First-principles data

At the HSE06 + SOC level, rhombohedral GaCdSbS [R3m, No. 160] shows a undoped carriers of each sign (600 K) of 1e+16 per cm³ and a undoped carriers of each sign (900 K) of 2e+17 per cm³.
At the PBEsol + SOC level, Ta5Se2 [I4/mmm] shows a phonon energy below which half of the resistivity at 77 K lies of 13 meV.
At the r2SCAN + SOC level, monoclinic Ge5SeS4 [C2/m, No. 12] (remark: The undoped crystal's own electrons and holes change the coefficient by 10 μV/K or more up to 10¹⁸ per cm³ at 300 K, up to 10¹⁹ at 600 K and up to 10¹⁹ at 900 K, and the second set's often at heavier doping and lower temperature too. Those values hang on the gap, and on giving electrons and holes the same relaxation time. r2SCAN usually makes a gap too narrow. HSE06 gives these bands a gap of 0.14 eV) shows a undoped conductivity over relaxation time (300 K) of 1.1 ×10¹⁸ per Ω m s, a undoped conductivity over relaxation time (600 K) of 3.7 ×10¹⁸ per Ω m s and a undoped conductivity over relaxation time (900 K) of 7.7 ×10¹⁸ per Ω m s.
According to DFT-r2SCAN, DyCu2In [Fm-3m] has a highest phonon energy of 21 meV.